First-principles data

formula	space group	system	theory	remark	result
gaseous CuCp(NCMe)	-	name: (acetonitrile)(cyclopentadienyl)copper	ωB97M-V without VV10//ωB97X-D3(BJ)	-	dipole moment 8.35 D
amorphous SiO2 network	-	one HCl molecule, static structure, most stable location in one simulation box, center-to-nearest-atom distance in undisturbed glass: 3.21 Å, shortest contact: H···O 2.01 Å	r2SCAN+rVV10	a learned potential made the glass	Bader charge of the molecule 0.00 e; bond length in the molecule 1.293 Å; largest displacement of an atom of the glass 0.12 Å; strain energy of the glass 0.03 eV
gaseous CoBr⁻	-	anion of: cobalt monobromide	ωB97M-V//ωB97X-D3(BJ)	a ground state's spin is unsure	ground-state spin multiplicity 4
gaseous Bi(vinyl)⁻	-	doublet, anion of: vinylbismuth	ωB97X-D3(BJ)	-	Hirshfeld charge on the Bi atom -0.58 e; Hirshfeld charge on the vinyl ligand -0.42 e; Hirshfeld spin population on the Bi atom 0.94; Hirshfeld spin population on the vinyl ligand 0.06
low-density a-InGaZnO4 (ρ = 5.53 g/cm³)	-	Zn atom (neighbours O at 1.89, 1.93, 1.94 and 2.19 Å; nearest metal Ga at 2.77 Å; 2.83 Å from the defect) at an O vacancy (charge +2; the missing O was bonded to 1 In, 2 Ga and 1 Zn; nearest metals Ga at 2.1 Å, Ga at 2.2 Å, In at 2.5 Å, Zn at 2.8 Å and Ga at 3.7 Å)	r2SCAN ΔSCF	not checked against measurements; a learned potential made the glass; without the cell's charged background, about 0.2 eV higher per unit of positive charge	core-level Zn 2p binding-energy shift (relative to its element's mean in the defect-free film) 0.61 eV
Cu	Fm-3m	O-S pair (interstitial O and S on Cu's site), 108-site supercell, 3.19 Å apart, sharing no host neighbours, O beside 6 Cu	r2SCAN meta-GGA	not checked against measurements	binding energy (positive if they attract) 0.249 eV
unsupported (001) nanosheet comprising 6 cationic layers of orthorhombic Pca21-HfO2	-	polar axis: c, biaxial strain: -3%, adsorbates: none, face labels: by as-cut polarization	r2SCAN+rVV10	not checked against measurements; the film left that phase as it relaxed, and what it became depends on the search	effective coordination number in cation layer 1 (counted from the polarization's positive face) 5.0; effective coordination number in cation layer 2 (counted from the polarization's positive face) 6.4; effective coordination number in cation layer 3 (counted from the polarization's positive face) 6.4; effective coordination number in cation layer 4 (counted from the polarization's positive face) 6.7; effective coordination number in cation layer 5 (counted from the polarization's positive face) 6.4; effective coordination number in cation layer 6 (counted from the polarization's positive face) 4.9
gas-phase reaction Sc(SiMe3)Cl2 → ScCl2 + SiMe3	-	-	CCSD(T)//PBE0-D3(BJ)	not checked against measurements	bond dissociation enthalpy at 298 K 226.3 kJ/mol
reaction of SiH3-OH with the HF2⁻ ion in water that breaks the Si-O bond	-	3 added explicit waters, c(etchant) = 1 mol/L, along the associative path	DLPNO-CCSD(T)/CBS//B3LYP-D4 plus ωB97M-V/SMD solvation	this method missed its lab check; no saddle was found, so a constrained structure stands in for it	Gibbs energy of the third transition state relative to the separated reactants (Si-O breaks, 25 °C) 26.1 kJ/mol
wurtzite GaN	P63mc	interstitial Co, charge +1, spin 1, about C3v symmetry, nucleus: Ga with 4 N at 1.94 to 1.96 Å, 3.81 Å from the atom with the most spin, mean of 3 alike	HSE06 hybrid DFT	-	quadrupole coupling eQVzz/h of ⁶⁹Ga -3.02 MHz; field-gradient asymmetry η 0.81; net spin on the atom (in its Voronoi cell) 0.001 electrons
CH3OH on acac-precovered Rh(111) (1.9 acac/nm²)	-	1.57 nm² cell, acac: acetylacetonate	r2SCAN+rVV10//rev-vdW-DF2	the same calculation in rev-vdW-DF2 missed its lab check on clean surfaces; the slab's lower magnetic state isn't used	adsorption energy (negative if bound) -1.14 eV
the reaction Nb(CH3)Cl2* → Nb(CH3)Cl* + Cl* on Si-terminated NbSi2(10-12)	-	-	harmonic transition-state theory on r2SCAN+rVV10//rev-vdW-DF2	the same calculation in rev-vdW-DF2 missed its lab check on barriers; the surface itself rearranges	log10 of the forward rate constant in s⁻¹ (200 °C) 5.5; log10 of the forward rate constant in s⁻¹ (300 °C) 6.9; log10 of the forward rate constant in s⁻¹ (400 °C) 7.8